DFT results

At the r2SCAN+rVV10 level, LiZn (100)/Na2HgO2 (001) (remark: this method failed a lab check: work of separation) shows a work of separation of 0.59 J m⁻².
At the HSE06 with spin–orbit coupling level, the junction between Zn0.75Cd0.25Se0.4375Te0.5625 and indium phosphide grown on InP(110) shows an E_v(Zn0.75Cd0.25Se0.4375Te0.5625) - E_v(InP) of 0.215 eV, a calculated bandgap of Zn0.75Cd0.25Se0.4375Te0.5625 of 1.643 eV and a calculated bandgap of InP of 1.384 eV.
At the r2SCAN with HSE06 band edges level, the Co3Ir/a-ZrO2 interface (remark: a learned potential made the glass; doubtful) shows a p-type barrier height of 3.352 eV.
According to r2SCAN+rVV10, silver indium sulfide (103)/silver aluminum selenide (103), fit 4 has a work of separation of 1.50 J m⁻², a minimum film–substrate interatomic distance of 2.26 Å and an interfacial dipole of -0.55 eV.